Simulation summary

| crystal | space group | system | functional | remark | result |
|---|---|---|---|---|---|
| AgZn<sub>4</sub> | C2/m | - | DFT-PBEsol | - | density of states within about 0.2 eV of the Fermi level 0.274 states/eV per atom |
| SmB₂C₂ | P4/mbm | - | vdW-DF2 | - | density of states within about 0.2 eV of the Fermi level 1.071 states/eV per atom; spin polarisation near the Fermi level 92.19 %; largest spin moment on one atom 5.313 μB |
| TaIrSi | Pnma | (001) surface, 3.6 Å film | HSE12s | - | density of states within about 0.2 eV of the Fermi level 0.793 states/eV per atom |
| Rh<sub>5</sub>InAl<sub>4</sub> (101) surface | P4/mmm | 8.7 Å film | r²SCAN+D3(BJ)-ATM | - | density of states within about 0.2 eV of the Fermi level 0.373 states/eV per atom |
| Ti<sub>2</sub>Ni<sub>2</sub>Al | P4/mbm | - | DFT-PBEsol | - | density of states within about 0.2 eV of the Fermi level 0.650 states/eV per atom |
| TaCu | P4/nmm | - | vdW-DF3-opt1 | - | density of states within about 0.2 eV of the Fermi level 0.768 states/eV per atom; mean Fermi velocity 4.507 10⁵ m/s |
| Mg<sub>6</sub>RhAg<sub>2</sub> (0001) surface | P-3m1 | 8.7 Å film | DFT-PBEsol | doubtful | density of states within about 0.2 eV of the Fermi level 0.504 states/eV per atom |
| W₂ReS₆ | Cm, No. 8 | 2D sheet, 2L | rev-vdW-DF2 | - | density of states within about 0.2 eV of the Fermi level 0.517 states/eV per atom |
| YSc<sub>2</sub>Al<sub>6</sub> (10-10) surface | P6/mmm | 6.7 Å film | DFT-r2SCAN | doubtful | density of states within about 0.2 eV of the Fermi level 0.640 states/eV per atom |
| Co2PtNi2Al5 | P4/mmm | (110) surface, 4.0 Å film | r²SCAN+rVV10 | - | density of states within about 0.2 eV of the Fermi level 0.790 states/eV per atom |
| CaLa<sub>2</sub>Zn (010) surface | Immm | 10.8 Å film | r²SCAN+D3(BJ) | - | density of states within about 0.2 eV of the Fermi level 1.083 states/eV per atom |
| LaTiO<sub>3</sub> (lanthanum titanium trioxide) | C2/m | (001) surface plane, 17.5 Å film | DFT-PBEsol | - | density of states within about 0.2 eV of the Fermi level 0.338 states/eV per atom |